## HfZrSSe3 (space group P2/m), Cl substituting for Se (site 2 of 3), 1 in 12
TASK results
calculated largest E_g near the Fermi energy: 1.122 eV
calculated highest occupied to lowest unoccupied eigenvalue gap: 0.000 eV

## NaFeP (space group P4/nmm)
DFT-PBEsol results
formation enthalpy: -0.5 eV/atom

## Sr2AgCu3P4 (space group P-4m2), neutral native Ag interstitial (Ag_i), 30-site supercell, all Δμ = 0 relative to the elemental phases
DFT-PBEsol results
remark: doubtful: it relaxed to a cell whose proportions differ from the given one's by over 8%
E_form: 2.2 eV

## MgNi2Al (space group Fm-3m), (110) face, 4.1 Å slab
EAM (force field) results
surface formation energy: 0.7 J/m2

## YAgS2 (space group P3m1), (11-20) face, 6.0 Å slab
DFT-HSE06 results
surface formation energy: 0.6 J/m2

## NiAs-type AlP, Co incorporated on the Al sublattice (Co_Al), 1 out of 18
mBEEF results
N(E) within ~0.4 eV of E_F: 0.137 states/eV per atom

## BNbO4 (space group F-43m), N incorporated on the O sublattice (N_O), 1 out of 16
DFT-HSE06 results
calculated largest E_g near the Fermi energy: 3.449 eV
calculated highest occupied to lowest unoccupied eigenvalue gap: 1.232 eV
total magnetization of the cell: 1 μB
maximum local spin moment: 0.580 μB

## Na3TeH (space group P63/mmc), As substituting for Te, 1 in 6
DFT-PBEsol results
calculated largest E_g near the Fermi energy: 1.965 eV
calculated highest occupied to lowest unoccupied eigenvalue gap: 0.000 eV

## Sr2GeO4 (space group P21/c), In incorporated on the Sr sublattice (In_Sr) (8-fold site), 1 out of 8
DFT-PBEsol results
remark: doubtful
total magnetization of the cell: 0.321 μB
maximum local spin moment: 0.076 μB

## CeRuSn (space group C2/m), (001) surface, 4.8 Å film
DFT-PBEsol results
remark: doubtful: the average over energy may be far from the value at the Fermi level itself, and can even change the other way
N(E) within ~0.2 eV of E_F: 1.188 states/eV per atom

## Sr2HFCl2 (space group P-4m2), Br incorporated on the Cl sublattice (Br_Cl), 1 out of 16
mBEEF results
remark: doubtful: it includes the strain energy of another functional's geometry
substitution energy: 0.6 eV

## Pt8AgAu (space group P2/m)
TM results
N(E) within ~0.4 eV of E_F: 1.203 states/eV per atom
mixing enthalpy with respect to R-3m Pt4Ag and R-3m Pt4Au: -5.729 meV atom⁻¹

## Ag2CdSnS4 (space group Pm), P substituting for S (site 2 of 4), 1 in 16
DFT-PBEsol results
calculated highest occupied to lowest unoccupied eigenvalue gap: 0.000 eV

## SrMo8C9 (space group Cc), mid pair
DFT-PBEsol results
remark: doubtful: the cell, or its vacuum, may be too small for this result
pair interaction energy (negative = attractive): -0.339 eV

## HfTi5Ga6 (space group Immm), (001) face, 17.9 Å slab
HISS results
N(E) within ~0.2 eV of E_F: 0.524 states/eV per atom

## Zr3GeO8 (space group I-42m), La substituting for Zr (4-fold site), 1 in 6
DD-RSH-CAM results
calculated largest E_g near the Fermi energy: 5.172 eV
calculated highest occupied to lowest unoccupied eigenvalue gap: 0.000 eV
total magnetization of the cell: 1 μB
maximum local spin moment: 0.198 μB